Computed values

optB88-vdW//rev-vdW-DF2 run on the reaction 1/2 Co2(CO)8(g) + 4 H2O2(g) → Co(s) + 4 CO2(g) + 4 H2O(g) (remark: this method missed its lab check, putting depositions too far uphill) finished: reaction energy from total electronic energies = -13.49 eV, ΔG at 200 °C with each gas at 1 bar = -15.54 eV, ΔG at 300 °C with each gas at 1 bar = -15.96 eV, ΔG at 400 °C with each gas at 1 bar = -16.36 eV
optB88-vdW//rev-vdW-DF2 run on reaction Cu(P(CH3)3)Cp(g) + 1/2 Al(C2H5)3(g) → Cu(s) + 1/2 Al(C2H5)2Cp(g) + 1/2 CpH(g) + P(CH3)3(g) + 1/2 C2H4(g) (remark: this method missed its lab check, putting depositions too far uphill) finished: reaction energy from total electronic energies = -0.10 eV, ΔG at 200 °C with each gas at 1 bar = -0.76 eV, ΔG at 300 °C with each gas at 1 bar = -0.88 eV, ΔG at 400 °C with each gas at 1 bar = -1.00 eV
RPBE//rev-vdW-DF2 run on reaction ScCp2Cl(g) + SiCl4(g) + 5/2 H2(g) → ScSi(s) + 5 C2H2(g) + 5 HCl(g) (remark: this method missed its lab check, putting depositions too far uphill) finished: reaction energy from total electronic energies = 14.67 eV, ΔG at 200 °C with each gas at 1 bar = 9.82 eV, ΔG at 300 °C with each gas at 1 bar = 8.90 eV, ΔG at 400 °C with each gas at 1 bar = 7.98 eV
r2SCAN+rVV10//rev-vdW-DF2 run on the reaction Ru(EtCp)(dmpd)(g) + 10 O3(g) → Ru(s) + 14 CO2(g) + 8 H2(g) + 2 H2O(g), dmpd: 2,4-dimethylpentadienyl (remark: this method missed its lab check, putting depositions too far uphill) finished: reaction energy from total electronic energies = -75.82 eV, ΔG at 200 °C with each gas at 1 bar = -84.79 eV, ΔG at 300 °C with each gas at 1 bar = -86.45 eV, ΔG at 400 °C with each gas at 1 bar = -88.12 eV